Computed values

dugganite-type Pb3Mn3P2TeO14, silicon-for-phosphorus substitution (SiP), substituted fraction x = 1/4 / r2SCAN+rVV10 (remark: not the ground state) / M_tot per cell: 29 Bohr magnetons / maximum spin magnetic moment on a single atom: 4.251 Bohr magnetons
rhombohedral LiCaCl3 [R3c, No. 161], neutral lithium-on-calcium antisite defect (LiCa), supercell of 40 atoms / r2SCAN+rVV10 (remark: doubtful: the moment doesn't fit the electron count, so bands are partly filled on this k-mesh) / M_tot per cell: 0.828 Bohr magnetons / maximum spin magnetic moment on a single atom: 0.091 Bohr magnetons
trigonal TiMoSTe3 [P3m1, No. 156], vanadium-for-titanium substitution, substituted fraction x = 1/4 / DFT (LDA) (remark: doubtful: the moment doesn't fit the electron count, so bands are partly filled on this k-mesh) / M_tot per cell: 1.204 Bohr magnetons / maximum spin magnetic moment on a single atom: 0.825 Bohr magnetons
monoclinic Hf3VO8 [C2/m, No. 12], neutral hydrogen at an interstitial site (H_i), supercell of 36 atoms / DFT (r2SCAN) / M_tot per cell: 4 Bohr magnetons / maximum spin magnetic moment on a single atom: 1.547 Bohr magnetons
cubic K2LiCrF6 [Fm-3m, No. 225], platinum-for-chromium substitution (PtCr), substituted fraction x = 1/4 / DFT-PBEsol (remark: doubtful: the moment doesn't fit the electron count, so bands are partly filled on this k-mesh) / M_tot per cell: 9.002 Bohr magnetons / maximum spin magnetic moment on a single atom: 2.784 Bohr magnetons
monoclinic PbMn2I6 [C2/m, No. 12], neutral lead-on-iodine antisite defect (PbI) (next to 1 Mn and 2 Pb), supercell of 36 atoms / r2SCAN+rVV10 / M_tot per cell: 39 Bohr magnetons / maximum spin magnetic moment on a single atom: 4.645 Bohr magnetons
triclinic Ga4Al4P7As [P1, No. 1], neutral hydrogen at an interstitial site (H_i), supercell of 32 atoms / DFT (LDA) (remark: doubtful) / M_tot per cell: 0.000 Bohr magnetons / maximum spin magnetic moment on a single atom: 0.000 Bohr magnetons
α-quartz SiO2 [P3_221, No. 154], lithium-for-silicon substitution (LiSi), with 16.7% lithium / WC / M_tot per cell: 3 Bohr magnetons / maximum spin magnetic moment on a single atom: 0.449 Bohr magnetons